DFT results

ordered Ba2CuO2I0.5Cl0.5Br (Amm2); MACE-MPA-0 (machine-learned potential); arithmetic mean of the Voigt and Reuss shear moduli: 17.05 GPa; Hill-averaged Young's modulus: 40.69 GPa; maximum phonon frequency at Γ (simulation cell): 367.3 cm^-1; energy relative to the composition-weighted average of Ba2CuO2ClBr and Ba2CuO2IBr in their I4mm forms: 3.568 meV/atom; Poisson's ratio from the Hill-averaged bulk and shear moduli: 0.193; longitudinal wave velocity of the polycrystalline aggregate: 2.954 km/s
γ-magnesium orthogermanate; TASK; calculated largest Eg near the Fermi energy: 5.347 eV; calculated E_LUMO − E_HOMO: 5.347 eV [measured: Mg2GeO4 (spinel, Fd-3m): optical gap = 5.1 eV (film, spectroscopic ellipsometry)]
Al2CoNi2 (I4/mmm), (001)-oriented surface, 14.4 Å thick; GGA-PBEsol; average DOS within approximately ±0.2 eV of the Fermi level: 0.607 states/eV per atom
Ni12In2AlGa (I4/mmm); r²SCAN (remark: doubtful: it includes the strain energy of another functional's geometry); formation energy per atom: -0.20 eV/atom